First-principles data

crystal & space group & system & functional & remark & result & measured \\
\hline
Cr$_{2}$Rh & Fd-3m & - & r²SCAN & - & atomic volume 12.1 Å^3/atom & - \\
HfIrSi & Pnma & - & HSE & - & electronic density of states near the Fermi level (within about 0.4 eV) 0.408 states/eV per atom & - \\
RbTlF2 & Pmma & 4 + 4 superlattice & r2SCAN+rVV10 & - & atomic volume 21.5 Å^3/atom & - \\
Ta4MoWFe2 & P4/mmm & 2 + 2 superlattice & LDA & - & enthalpy of formation -0.16 eV per atom & - \\
galena (PbS) & Fm-3m & - & WC & - & computed band-gap energy 0.31 eV & band gap 0.41 eV (cubic, 298 K) \\
HfMn$_{4}$Zn & F-43m & - & GGA-PBEsol & - & computed band-gap energy 0.00 eV & - \\
MnSeS & P-3m1 & superlattice with 4/4 periodicity & rev-vdW-DF2 & - & magnetic moment per atom 0.89 Bohr magnetons per atom & - \\
CdAlPd$_{2}$ & Fm-3m & - & r²SCAN & - & density ρ 9.360 g/cm^3; average nearest-neighbor distance 2.728 Å; lattice parameter along the a axis 6.299 Å; avg. distance from Al to its 8 NNs 2.728 Å & - \\
Fe$_{4}$Ni$_{2}$AlGa & P-4m2 & superlattice with 1/1 periodicity & TPSS & - & magnetic moment per atom 1.20 Bohr magnetons per atom & - \\
BeAlGaTe$_{4}$ & I-4 & superlattice with 1/1 periodicity & GGA-PBEsol & - & atomic volume 27.9 Å^3/atom & - \\
WSTe & - & two-dimensional structure, bilayer, 180° twist, S on top of W & r2SCAN+D3(BJ) & doubtful & ionisation energy 3.10 eV & - \\
ScTlCu$_{2}$O$_{4}$ & P-6m2 & superlattice with 2/2 periodicity & GGA-PBEsol & - & electronic density of states near the Fermi level (within about 0.4 eV) 0.483 states/eV per atom & - \\
W4Co & I4/m & - & PET-OMat-S (machine-learned potential) & - & atomic volume 15.2 Å^3/atom & - \\
Pt2Ni & I4/mmm & - & SevenNet-l3i5 (machine-learned potential) & - & enthalpy of formation -0.02 eV per atom & - \\
Rb2TeSeS4 & P1 & - & evGW@r2SCAN & - & computed band-gap energy 2.70 eV & - \\
HfLi$_{2}$Ag$_{2}$Hg & Cm & - & r²SCAN & - & atomic volume 18.0 Å^3/atom & - \\